First-principles data

At the transition-state theory on rev-vdW-DF2//r²SCAN+rVV10 (no better than guessing on published processes) level, the initial uptake of tricarbonyl(trimethylenemethane)ruthenium after the inhibitor (dimethylamino)trimethylsilane (100 Pa; a full layer wherever it stays) on bare Ru(0001) versus α-cristobalite SiO2(101) with 4.9 Cl per nm² (precursor at 10 Pa) (remark: this method missed its lab check on sticking probabilities; first steps on ideal surfaces, not a film's selectivity; this approach missed its lab check on selectivity; uptake on Ru(0001) is rough) shows a log10 of the uptake rate on Ru(0001) over that on chlorinated cristobalite (150 °C) of 2.4, a log10 of the uptake rate on Ru(0001) over that on chlorinated cristobalite (250 °C) of 1.5 and a log10 of the uptake rate on Ru(0001) over that on chlorinated cristobalite (350 °C) of 0.8.